{"compound": "gas-phase formation of SiHCl2OCH3 and H2 from SiH2Cl2 and CH3OH by protonolysis", "method": "transition-state theory with Eckart tunneling on ωB97M-V//ωB97X-D3(BJ)", "remark": "this method missed its lab check on rates", "log₁₀ of the rate coefficient in cm³ molecule⁻¹ s⁻¹ at 100 °C in the high-pressure limit": -29.3, "log₁₀ of the rate coefficient in cm³ molecule⁻¹ s⁻¹ at 200 °C in the high-pressure limit": -26.2, "log₁₀ of the rate coefficient in cm³ molecule⁻¹ s⁻¹ at 300 °C in the high-pressure limit": -24.1, "log₁₀ of the rate coefficient in cm³ molecule⁻¹ s⁻¹ at 400 °C in the high-pressure limit": -22.6}
{"compound": "gas-phase reaction Te(NiPr2)2 → TeH(NiPr2) + iPrN=CMe2", "method": "ωB97M(2)//PBE0-D3(BJ)", "remark": "not checked against measurements", "one-step enthalpy of the transition state relative to the reactants at 298 K [kJ mol⁻¹]": 187.9}
{"compound": "Al at the Σ9 (114)[1-10] symmetric tilt grain boundary in fcc Cu", "system": "0.92 solute atoms per nm²", "method": "DFT (PBEsol)", "remark": "the same calculation in r2SCAN missed its lab check; a lower structure may exist", "solute segregation energy from its most stable site in bulk Cu to the most favourable segregation site (negative for exothermic segregation) [eV]": -0.11}
{"compound": "cleavage of the AsO–O bond in gas-phase AsO2", "method": "B2GP-PLYP-D3(BJ)//ωB97X-D3(BJ)", "remark": "not checked against measurements", "bond dissociation energy (BDE) at 0 K [eV]": 3.57}
{"compound": "bare (100) face of TiN", "system": "reaction [C4H4N]* + MoO2Cl2 → Cl* + [C4H4N]MoO2Cl* at a full inhibitor layer of pyrrole (bound by pyrrole → C4H4N* + ½ H2; 3.9 per nm²), cell footprint 1.78 nm²", "method": "optB88-vdW//r2SCAN+rVV10", "remark": "not checked against measurements; its electronic state is in doubt; other bonds change too", "ΔE‡ relative to the separated reactants [eV]": -1.32, "barrier height measured from the adsorbed state [eV]": 0.65}
{"compound": "amorphous InGaZnO4 of low density (4.75 g/cm³)", "system": "Ga atom (with a share of the trapped electrons; neighbours O at 1.82, 1.85 and 1.87 Å; nearest metal In at 2.62 Å; 1.87 Å from the defect) at an O vacancy (charge 0; the missing O was bonded to 2 In and 1 Ga; nearest metals Ga at 1.9 Å, In at 1.9 Å, In at 2.4 Å, Zn at 3.3 Å and Zn at 3.4 Å)", "method": "LAK ΔSCF on r2SCAN geometries", "remark": "not checked against measurements; a learned potential made the glass; the structure isn't a minimum in HSE06", "EB(Ga 2p) − ⟨EB(Ga 2p, defect-free film)⟩ [eV]": -0.68}
{"compound": "amorphous In-Ga-Zn-O (In:Ga:Zn = 2:1:2)", "system": "O atom (bonded to 1 In, 2 Ga and 1 Zn at 1.89 to 2.46 Å), quenched, defect-free, sample ID 4", "method": "r2SCAN meta-GGA", "remark": "such values missed their lab check; a learned potential made the glass", "¹⁷O quadrupolar coupling constant C_Q [MHz]": 3.74, "quadrupolar asymmetry parameter ηQ": 0.75}
{"compound": "fourth transition state in the aqueous cleavage of the Si-N bond of Si(NH2)2(OH)-NHSiH3 (a cluster model of silicon nitride) by NH2OH (by its O)", "system": "3 further explicit waters, etchant at 1 mol/L, associative path; at this point: Si-N breaks", "method": "ωB97M-V/SMD//B3LYP-D4", "Si–N(leaving group) Wiberg bond index": 0.19, "intrinsic atomic orbital partial charge on the central silicon atom [e]": 1.77, "IAO partial charge of the leaving nitrogen atom [e]": -0.97}
{"compound": "interstitial hydrogen in amorphous indium gallium oxide (In:Ga = 1:1)", "system": "independent structural model 2 with 180 atoms", "method": "r2SCAN meta-GGA", "remark": "a learned potential made the glass; not checked against measurements", "average site energy over all O sites, referenced to the lowest-energy configuration found, q = +1 [eV]": 0.85, "σE over all O sites, q = +1 [eV]": 0.40}
{"compound": "O2/β-Ga2O3(010) (clean surface)", "system": "undissociated, 0.73 molecules/nm²", "method": "r2SCAN+rVV10", "remark": "the program warned about an electronic state; the gap nearly closes, so it's sensitive to the cell and method; the surface is metastable, as it has a lower form", "shortest bond length between an O atom of the adsorbate and an Ga atom of the surface [Å]": 1.97, "largest adsorption-induced change in O-O bond length [Å]": 0.113}
{"compound": "W on Ta's site in amorphous Ir45Ta55", "system": "mean over sites", "method": "RPBE on r2SCAN geometries", "remark": "not checked against measurements; a learned potential made the glass; only 2 sites gave a value", "substitutional energy with respect to bulk tungsten and bulk tantalum [eV]": 0.29}
{"compound": "reaction AlH3(N(CH3)3)* → AlH3* + N(CH3)3* on Al/Sc-terminated Al3Sc(111) precovered with 10.3 Sc per nm²", "system": "1.16 nm² of surface per periodic cell", "method": "RPBE//rev-vdW-DF2", "remark": "it may split as it lands; further bonds break past the saddle", "barrier height from the adsorbed reactant to the transition state [eV]": 0.52}